binary-encounter-Bethe (BEB) theory on G0W0 levels//ωB97X-D3(BJ) run on gaseous AlH2Cl, name: chlorodihydridoaluminium (remark: this method missed its lab check) finished: peak total electron-impact ionization cross section = 7.34 Å²
binary-encounter-Bethe (BEB) theory on G0W0 levels//ωB97X-D3(BJ) run on gaseous TiF4(py), name: tetrafluoro(pyridine)titanium (remark: not checked against measurements) finished: peak total electron-impact ionization cross section = 20.1 Å², electron energy at the peak of the ionization cross section = 94 eV
binary-encounter-Bethe (BEB) theory on Hartree-Fock orbitals with an ωB97M-V threshold run on gaseous Si(CH2SiMe3)Cl3, name: trichloro(trimethylsilylmethyl)silane (remark: this method missed its lab check) finished: peak total electron-impact ionization cross section = 25.4 Å²
binary-encounter-Bethe (BEB) theory on Hartree-Fock orbitals with an ωB97M-V threshold run on gaseous CaBr, name: calcium monobromide (remark: this method missed its lab check) finished: peak total electron-impact ionization cross section = 9.53 Å²
binary-encounter-Bethe (BEB) theory on Hartree-Fock orbitals with an ωB97M-V threshold run on gaseous GeMe2(OMe), name: methoxodimethylgermanium (remark: this method missed its lab check) finished: peak total electron-impact ionization cross section = 13.5 Å²
binary-encounter-Bethe (BEB) theory on G0W0 levels//ωB97X-D3(BJ) run on gaseous GeCl2(OH)2, name: dichlorodihydroxygermane (remark: this method missed its lab check) finished: peak total electron-impact ionization cross section = 13.0 Å²